Within r²SCAN+rVV10, an ultrathin sheet of rhombohedral PtSSe (#166) (1 layer) (remark: doubtful) is found to have a valence band maximum below the vacuum level of 5.92 eV.
Within r2SCAN meta-GGA, orthorhombic InAl2AsSb2 (010) (#44) (6.5 Å film) is found to have a valence band maximum below the vacuum level of 5.31 eV.
monoclinic SrZrPdTe3 (010) (#11) (4.1 Å film) was studied in BEEF-vdW, where its valence band maximum below the vacuum level equals 4.96 eV.
Within r2SCAN meta-GGA, the (010) surface of In3Al2N2P3 (Imm2) (7.7 Å film) is found to have a valence band maximum below the vacuum level of 4.95 eV.
trigonal CeTi2O6 (11-20) (#162) (7.6 Å film) was studied in HSE12, where its valence band maximum below the vacuum level equals 8.09 eV.
trigonal Cs2SiH6 (11-20) (#164) (5.7 Å film) was studied in PBEsol+D3, where its valence band maximum below the vacuum level equals 3.14 eV.
The (10-10) surface of Sr2MgS3 (P-3m1) (10.5 Å film) was studied in r2SCAN meta-GGA, where its valence band maximum below the vacuum level equals 4.52 eV.
The (100) surface of SrAgTeF (P4/nmm) (4.3 Å film) was studied in r2SCAN meta-GGA, where its valence band maximum below the vacuum level equals 4.07 eV.
chalcopyrite zinc germanium nitride (110) (9.6 Å film) was studied in HSEsol, where its valence band maximum below the vacuum level equals 6.58 eV.
Within DFT (PBEsol), the (101) surface of RbCaCl3 (P4/mbm) (8.7 Å film) is found to have a valence band maximum below the vacuum level of 7.07 eV.
Within DFT-LDA, rhombohedral B4PAs2Sb (11-20) (#160) (6.8 Å film) is found to have a valence band maximum below the vacuum level of 5.31 eV.
The (001) surface of IrAsTe (P21/c) (15.5 Å film) was studied in LAK, where its valence band maximum below the vacuum level equals 4.97 eV.